Simulation summary

At the r²SCAN+rVV10 with HSE06 band edges level, Sr vacancy in SrCa3Te4 (space group Cmmm) shows an unpaired-electron count n_unp at a net charge of -1 of 1 and an unpaired-electron count n_unp at a net charge of -2 of 0.00.
At the r²SCAN+rVV10 with HSE06 band edges level, Tl_Bi in thallium bismuth sulfide (space group #166) (remark: further charges may be stable) shows a ZPL energy for hole capture by the -1 charge state of 0.49 eV, a relaxation energy E_rel (hole capture, initial charge -1) of 0.43 eV, an average phonon energy ⟨ħω⟩ for hole trapping at a defect of charge -1 of 18 meV, a lower limit on the Huang–Rhys factor for hole capture by a center of charge -1 of 24.3 and a classical NMP hole-capture barrier (initial charge state -1) of 0.00 eV.